Computed values

single Ni atom on Se-deficient freestanding monolayer InSe, one Se atom removed from the top surface by RPBE on r2SCAN+rVV10 geometries (remark: not checked against measurements) -> barrier to pass through the sheet from its deepest site 2.13 eV
one Cr atom on free-standing monolayer GaSe with one Se vacancy in the upper face by RPBE on r2SCAN+rVV10 geometries (remark: not checked against measurements; the highest hop lies on one face, not in the crossing; leaving the opening costs more) -> barrier to pass through the sheet from its deepest site 2.31 eV
one Ir atom on substrate-free monolayer 1H-MoSe2 with one vacant Mo site by rev-vdW-DF2 on r2SCAN+rVV10 geometries (remark: not checked against measurements; leaving the opening costs more) -> barrier to pass through the sheet from its deepest site 4.38 eV
one Fe atom on free-standing monolayer 1T-TiS2 with two S vacancies, one in each face and as close as they can be by rev-vdW-DF2 on r2SCAN+rVV10 geometries (remark: not checked against measurements; the empty opening is metastable) -> barrier to pass through the sheet from its deepest site 1.66 eV
one Ru atom on substrate-free monolayer 1H-MoS2 with one vacant Mo site by HSE06+rVV10 on r2SCAN+rVV10 geometries (remark: not checked against measurements; leaving the opening costs more) -> barrier to pass through the sheet from its deepest site 5.95 eV
lone Ru atom on a substrate-free pristine 1T-PtS2 single layer by r2SCAN+rVV10 (remark: not checked against measurements; may not be converged; assumes that the spin changes freely) -> barrier to pass through the sheet from its deepest site 2.13 eV
one Pd atom on free-standing monolayer 1H-WSe2 with a vacancy of one W and all its six Se neighbours by rev-vdW-DF2 on r2SCAN+rVV10 geometries (remark: not checked against measurements; the empty opening is metastable; leaving the opening costs more) -> barrier to pass through the sheet from its deepest site 0.10 eV
Mg adatom on free-standing graphene with a divacancy by rev-vdW-DF2 on r2SCAN+rVV10 geometries (remark: not checked against measurements; leaving the opening costs more) -> barrier to pass through the sheet from its deepest site 0.47 eV
Mn adatom on a free-standing 1T-SnS2 monolayer containing a single top-layer S vacancy by r2SCAN+rVV10 (remark: not checked against measurements; assumes that the spin changes freely; a lower state that displaces an atom of the sheet isn't counted) -> barrier to pass through the sheet from its deepest site 1.97 eV
one Mo atom on free-standing monolayer 1H-MoS2 with Re in place of one Mo by r2SCAN+rVV10 (remark: not checked against measurements; assumes that the spin changes freely; a lower state that displaces an atom of the sheet isn't counted) -> barrier to pass through the sheet from its deepest site 2.59 eV
lone Zr atom on a substrate-free pristine 1T-PtSe2 single layer by HSE06+rVV10 on r2SCAN+rVV10 geometries (remark: not checked against measurements) -> barrier to pass through the sheet from its deepest site 3.87 eV
one Pd atom on free-standing monolayer 1T-SnS2 with one S vacancy in the upper face by HSE06+rVV10 on r2SCAN+rVV10 geometries (remark: not checked against measurements) -> barrier to pass through the sheet from its deepest site 1.44 eV
one Mg atom on free-standing pristine monolayer GaSe by r2SCAN+rVV10 (remark: not checked against measurements) -> barrier to pass through the sheet from its deepest site 1.94 eV
one Re atom on substrate-free monolayer 1H-TaS2 with one vacant Ta site by rev-vdW-DF2 (remark: not checked against measurements; the top is a crossing of two electronic states; leaving the opening costs more) -> barrier to pass through the sheet from its deepest site 5.98 eV
one Pt atom on a free-standing 1H-MoS2 sheet with a MoS3 vacancy complex cut from the top side, three S neighbours of the missing Mo being absent by RPBE on r2SCAN+rVV10 geometries (remark: not checked against measurements; leaving the opening costs more) -> barrier to pass through the sheet from its deepest site 1.73 eV
one Re atom on a free-standing pristine WSe2 monolayer with the trigonal prismatic 1H structure by HSE06+rVV10 on r2SCAN+rVV10 geometries (remark: not checked against measurements; a lower state that displaces an atom of the sheet isn't counted) -> barrier to pass through the sheet from its deepest site 1.53 eV